Simulation summary

r2SCAN+rVV10 on rescaled r2SCAN geometries gives Br diffusing interstitially in cubic ruthenium silicide (RuSi) [Pm-3m, no. 221] (via a kick-out step in which Br replaces a lattice Si atom) (remark: not checked against measurements; the small cell strains the interstitial, raising its energy; the small cell strains the saddle, raising its energy; the barrier differs much at the rougher settings that chose the path) a migration barrier for 3D diffusion without ZPE correction of 1.18 eV and an energy barrier to diffusion in 3D with zero-point vibrational energy from r2SCAN of 1.17 eV. DFT (r2SCAN) predicts that Er at the Si position (Er_Si) in 3C-SiC [F-43m, no. 216] (uncharged, spin magnetic moment 1 μB) has an Er self-force constant along the softest principal axis of 19.3 eV/Å², a middle eigenvalue of the on-site force-constant matrix of Er of 19.3 eV/Å² and a largest eigenvalue of the on-site force-constant matrix of Er of 23.7 eV/Å². r2SCAN+rVV10 predicts that the reaction Sn-O + HBr → Sn-Br + H-O of one molecule with one Sn-O bond in amorphous SnO2 (at one 1.98 Å bond picked for a low product, with the attacked Sn bonded to 6 O, and the leaving O to 2 Sn at an angle of 125° to the bond, in the product) (remark: a learned potential made the glass; other bonds change too; the molecule falls apart with no barrier) has a distance of the departing oxygen atom from the attacked tin atom of 3.63 Å, a Sn(attacked)–Br(molecule) distance of 2.57 Å, a distance between the attacking molecule's bromine and the transferring hydrogen of 2.54 Å and a distance of the transferred hydrogen atom from the leaving oxygen atom of 0.99 Å. RPBE//r2SCAN+rVV10 predicts that the reaction InMe3 → InMe2* + Me* (dissociative adsorption) on bare InAs(110) (1.57 nm² cell) (remark: not checked against measurements) has an adsorption energy before reaction (negative if bound) of 0.03 eV and a reaction energy relative to the separated reactants of -0.17 eV. LAK on r2SCAN geometries predicts that P-4m2 InAlP2 with 6.8×10²⁰ Cd atoms/cm³ occupying 6.25% of the In positions (ordered alloy phase, periodic dopants in the neutral charge state, undoped r2SCAN lattice vectors, spin-orbit effects omitted) (remark: not checked against measurements) has a number of mobile holes per impurity atom of 1. DFT (r2SCAN) predicts that a Be–vacancy defect pair (Be_B–V_B) in zincblende BN (lowest formation energy configuration for each q) (remark: the spin is unsure; the pair may not be bound; not checked against measurements) has a charge-state transition level (0/-) referenced to the VBM of 0.50 eV, a pressure coefficient of the (0/-1) charge transition level with respect to the valence band edge of -2 meV/GPa and a d[EC − ε(0/-1)]/dP of 5 meV/GPa. RPBE//rev-vdW-DF2 predicts that *SiCl3I → *SiCl3 + *I on Mo5Si3(110) (Si-terminated) (remark: not checked against measurements) has an energy change of the surface reaction, each species adsorbed on its own of -1.49 eV. DD-PBE0 on HSE06 geometries gives an Au–Se defect pair (Au_Si–Se_Si) in Si (charge +2, spin 1/2, about Cs symmetry, nucleus: Si with 4 Si at 2.35 to 2.36 Å, 3.76 Å from the atom with the most spin, mean of 2 alike) a spin density integrated over the atom's Voronoi cell of 0.032 electrons.